Simulation summary

We ran SCAN on InAl3N3As in R3m (+1.5% biaxial strain in the (0001) plane) and found that its N(E) within ~0.2 eV of EF is 0.090 states/eV per atom.

When InBPSb in #25 is calculated with LDA, the N(E) within ~0.2 eV of EF is 0.255 states/eV per atom.

We ran HSE06 on Hf2PdIr intermetallic in #225 (lattice parameters set to Hf2MnIr values) (remark: doubtful) and found that its average Fermi velocity is 5.888 10⁵ m/s.

When Mg6SeTe5 in R3 is calculated with GGA-PBEsol, the lowest zone-center optical phonon frequency (negative if imaginary) is 38.38 cm-1, the relative permittivity εr (electronic contribution, averaged over directions) is 5.514, the long-wavelength index of refraction (isotropic average) is 2.348 and the extraordinary minus ordinary refractive index is 0.029.